Calculated properties

With HSE06, we obtain for Ta3Rh5 (Cmmm) (+1.6% biaxial strain in the (001) plane) a density of states within about 0.2 eV of the Fermi level of 0.452 states/eV per atom, an energy relative to the unstrained cell of 6.278 meV/atom and a mean in-plane stress, positive in tension of 4.260 GPa. With PBEsol, we obtain for AuGeSb (P3m1) a density of states within about 0.2 eV of the Fermi level of 0.435 states/eV per atom and a mean Fermi velocity of 11.69 10⁵ m/s. Calculations on Ti3STe5 (P3m1) with r2SCAN+rVV10 yield a density of states within about 0.2 eV of the Fermi level of 0.416 states/eV per atom, a shear modulus (Hill average) of 20.24 GPa, a Young's modulus (Hill average) of 49.79 GPa, an elastic constant C11 of 90.79 GPa, an elastic constant C12 of 22.63 GPa and an elastic constant C13 of 12.54 GPa. Calculations on LaMn2GeSi (I4mm) with vdW-DF yield a density of states within about 0.2 eV of the Fermi level of 0.729 states/eV per atom, a spin polarisation near the Fermi level of -35.68 % and a largest spin moment on one atom of 2.171 μB. With r2SCAN, we obtain for ordered W0.5Mo0.5Ge2 (C2/m) a density of states within about 0.2 eV of the Fermi level of 0.181 states/eV per atom. Calculations on FeCu2Ga4 (I4/mmm) with PBEsol yield a density of states within about 0.2 eV of the Fermi level of 0.457 states/eV per atom, a shear modulus (Hill average) of 58.28 GPa, a Young's modulus (Hill average) of 151.8 GPa, an elastic constant C11 of 228.2 GPa, an elastic constant C12 of 51.14 GPa and an elastic constant C13 of 101.5 GPa. Calculations on In2Al2GaN4As (Imm2) with PBEsol yield a density of states within about 0.2 eV of the Fermi level of 0.054 states/eV per atom, a shear modulus (Hill average) of 62.52 GPa, a Young's modulus (Hill average) of 162.1 GPa, a Poisson's ratio (Hill average) of 0.296, a Vickers hardness (empirical estimate) of 9.440 GPa and a longitudinal speed of sound in a polycrystal of 6.176 km/s. Calculations on HfPd2Si (P63/mmc) (on the lattice of HfPd2Al) with GAM yield a density of states within about 0.2 eV of the Fermi level of 0.631 states/eV per atom. Calculations on AlB4N4P (R3m) (+1.2% shear strain between [11-20] and [1-100]) with r2SCAN yield a density of states within about 0.2 eV of the Fermi level of 0.017 states/eV per atom, an energy relative to the unstrained cell of 0.591 meV/atom and a shear stress of 2.040 GPa. Calculations on LaRhAl4Si2 (P4/mmm) with PBEsol yield a density of states within about 0.2 eV of the Fermi level of 0.300 states/eV per atom, a shear modulus (Hill average) of 57.10 GPa, a Young's modulus (Hill average) of 145.5 GPa, an elastic constant C11 of 180.9 GPa, an elastic constant C12 of 68.21 GPa and an elastic constant C13 of 68.46 GPa. Calculations on GaAl3 (C2/m) with LDA yield a density of states within about 0.2 eV of the Fermi level of 0.397 states/eV per atom and a mean Fermi velocity of 12.44 10⁵ m/s. With HISS+SOC, we obtain for Au3Ga2 (P-3m1) a density of states within about 0.2 eV of the Fermi level of 0.221 states/eV per atom. With r2SCAN+rVV10, we obtain for Ti4TaRh3 (P4/mmm) (on the lattice of Ti4TaCu3) a density of states within about 0.2 eV of the Fermi level of 0.954 states/eV per atom. With r2SCAN-L, we obtain for V7Ru (Im-3m) a density of states within about 0.2 eV of the Fermi level of 1.450 states/eV per atom. Calculations on SnGe2Pb2 (Cm) with optPBE-vdW yield a density of states within about 0.2 eV of the Fermi level of 0.235 states/eV per atom. Calculations on Ca2Cu2AsSb (P-6m2) with LDA yield a density of states within about 0.2 eV of the Fermi level of 0.185 states/eV per atom, a shear modulus (Hill average) of 42.09 GPa, a Young's modulus (Hill average) of 104.7 GPa, an elastic constant C11 of 167.0 GPa, an elastic constant C12 of 63.46 GPa and an elastic constant C13 of 33.72 GPa. With r2SCAN+SOC, we obtain for CaAuZn2Si (I4mm) (-2.4% uniaxial strain along [100]) a density of states within about 0.2 eV of the Fermi level of 0.305 states/eV per atom, an energy relative to the unstrained cell of 4.085 meV/atom and a uniaxial stress, positive in tension of -2.728 GPa. Calculations on MoRuHg (I4mm) (on the lattice of MoRuAu) with LAK yield a density of states within about 0.2 eV of the Fermi level of 0.560 states/eV per atom and a mean Fermi velocity of 3.617 10⁵ m/s. With r2SCAN+SOC, we obtain for Hf2CS (R3m) a density of states within about 0.2 eV of the Fermi level of 0.089 states/eV per atom and an energy relative to the P63/mmc structure of 18.45 meV/atom. With TM, we obtain for Ge3S2Se2Te2 (P3m1) (on the lattice of Sn3S2Se2Te2) a density of states within about 0.2 eV of the Fermi level of 0.439 states/eV per atom. Calculations on Zr3Cu4Ga2 (P-62m) with HSE06 yield a density of states within about 0.2 eV of the Fermi level of 0.340 states/eV per atom, a shear modulus (Hill average) of 70.10 GPa, a Young's modulus (Hill average) of 177.7 GPa, an elastic constant C11 of 206.6 GPa, an elastic constant C12 of 67.45 GPa and an elastic constant C13 of 104.5 GPa. Calculations on Sr2MgCu (P4mm) (on the lattice of Sr2MgAg) with r2SCAN yield a density of states within about 0.2 eV of the Fermi level of 0.572 states/eV per atom, a Drude plasma energy (mean over directions) of 3.921 eV, a Drude plasma energy (in the basal plane) of 3.784 eV, a Drude plasma energy (along c) of 4.182 eV, a resistivity times mean free path, ρλ (mean over directions) of 20.13 10⁻¹⁶ Ω m² and a resistivity times mean free path, ρλ (in the basal plane) of 21.98 10⁻¹⁶ Ω m². Calculations on BaMgAg (P-6m2) with PBEsol yield a density of states within about 0.2 eV of the Fermi level of 0.672 states/eV per atom, a mean Fermi velocity of 5.171 10⁵ m/s, a shear modulus (Hill average) of 7.94 GPa, a Young's modulus (Hill average) of 21.67 GPa, an elastic constant C11 of 43.53 GPa and an elastic constant C12 of 32.83 GPa. Calculations on Zr2Mg (I4/mmm) with HSE06 yield a density of states within about 0.2 eV of the Fermi level of 0.492 states/eV per atom and a mean Fermi velocity of 3.689 10⁵ m/s.